Simulation summary

gaseous ReF2, name: rhenium difluoride by binary-encounter-Bethe (BEB) theory on G0W0 levels//ωB97X-D3(BJ) (remark: not checked against measurements) -> peak total electron-impact ionization cross section 7.98 Å², electron energy at the peak of the ionization cross section 92 eV
AlN (P63mc), interstitial Be at the core of the pure screw threading dislocation with b = [0001], b = [0001], line direction [0001], lowest-energy core found, one defect every 10.0 Å along the line by HSE06 on r2SCAN geometries (remark: the same calculation in r2SCAN missed its lab check in Si; the core shifts or is rebuilt, so it depends on the defects' spacing) -> binding energy to the dislocation (positive if they attract, Fermi level at mid-gap, charge 0 at the core and +2 in the bulk) 4.99 eV, binding energy to the dislocation (positive if they attract, charge +2) 4.00 eV, binding energy to the dislocation (positive if they attract, charge +1) 5.32 eV, binding energy to the dislocation (positive if they attract, charge 0) 7.40 eV
clean InP(001)-2×4 reconstruction with mixed dimers, reaction NH3(g) → NH2* + H* (dissociative adsorption; NH2 goes to the In atom and H to the P atom) at the two atoms of one dimer (bare In and bare P), simulation cell of area 2.77 nm² by RPBE//r2SCAN+rVV10 (remark: not checked against measurements) -> adsorption energy before reaction (negative if bound) -0.40 eV, reaction energy (from the separated reactants to the product) 0.21 eV
Al- and H-doped o-Hf0.5Zr0.5O2 (Pca2₁), Al on 6.25% of cation sites and H on 3.12% of anion sites, zero stress, single Hf15Zr15Al2O62H2 SQS, single domain, axis 1 ∥ long axis, axis 3 ∥ P (fluorite reference) by DFT-r2SCAN (remark: not checked against measurements) -> elastic constant C11 330 GPa, elastic constant C22 388 GPa, elastic constant C33 389 GPa, elastic constant C23 131 GPa, elastic constant C13 100 GPa, elastic constant C12 129 GPa
Si–Si bond cleavage in the silicon cluster model SiH3-SiH3 by HF2⁻ in aqueous solution, 2 extra explicit H2O, [etchant] = 1 M, associative pathway by ωB97M-V/C-PCM//B3LYP-D4 (remark: this method missed its lab check) -> Gibbs energy barrier at 25 °C (largest rise from the reactants or any minimum reached first) 94.3 kJ/mol, log10 of the Eyring rate per bond in s⁻¹ (25 °C, 1 mol/L of etchant) -3.7
oxygen interstitial at the Σ5 (310)[001] symmetric tilt GB in NiAl (CsCl structure type), solute coverage of one atom per 0.78 nm² by DFT-PBEsol (remark: not checked against measurements) -> Rice-Wang change in the work of separation per solute atom (negative if embrittling) (solute at its most stable site on either fracture surface) -1.60 eV
amorphous In-Ga-Zn oxide (In:Ga:Zn = 3:1:1), O atom (neighbours Ga at 1.84 Å (which has 4 O), Ga at 1.86 Å (4 O), In at 2.13 Å (5 O); 2.41 Å from the defect) at an O vacancy (charge +2; the missing O was bonded to 2 In and 1 Ga; nearest metals Ga at 2.1 Å, In at 2.2 Å, In at 2.3 Å, In at 3.1 Å and Zn at 3.4 Å) by r2SCAN with a full core hole (remark: such values missed their lab check; a learned potential made the glass) -> shift of the onset of the O K-edge absorption (relative to the same atom without the defect) 0.35 eV, shift of the centroid of the O K-edge absorption (relative to the same atom without the defect) -0.08 eV
amorphous InGaO_x (In/Ga = 1/1), O atom (bonded to 2 In and 1 Ga at 1.85 to 2.22 Å), undefected host, quenched structure no. 7 by HSE06 on r2SCAN geometries (remark: such values missed their lab check; a learned potential made the glass) -> quadrupole coupling C_Q of ¹⁷O 4.81 MHz